Computed values

PBEsol predicts that SnFe5 [No. 164] (-4.5% biaxial strain in the (0001) plane, other dimensions held) (remark: doubtful) has an elastic strain energy of 82.82 meV/atom. PET-MAD-S 1.6 (machine-learned potential) gives cubic Hf3N4 [No. 220] (+1.5% biaxial strain in the (110) plane) an elastic strain energy of 4.948 meV/atom and a mean in-plane stress σ∥ (positive = tensile) of 4.765 GPa.